Formula  Space group  System  Method  Result
titanite-type CaSi2O5  C2/c  -  GLLB-SC  calculated smallest direct gap 8.842 eV
Te2PtS6  C2/m, No. 12  uniaxial strain ε = -0.75% along [010]  optPBE-vdW  energy relative to the unstrained cell 0.429 meV/atom; uniaxial stress, positive in tension -0.710 GPa
TaRu2Al5  I4/mmm, No. 139  at 6 GPa  WC  density of states within about 0.2 eV of the Fermi level 0.628 states/eV per atom
Mn5Fe  Cm  +0.8% biaxial strain in the (100) plane  PBEsol  volume 10.3 Å³/atom
C7H7BrN2S  P-1, No. 2  at 2 GPa  HSEsol  electron effective mass 2.19 m_e
Zr2MnS4  Fd-3m, No. 227  FM ordering  SCAN+rVV10  calculated band gap 0.00 eV
Lu2SnO  P4/nmm, No. 129  -  PBEsol  volume 20.1 Å³/atom
BaAuCdGe2  I-4m2, No. 119  -  PBEsol  density of states within about 0.2 eV of the Fermi level 0.277 states/eV per atom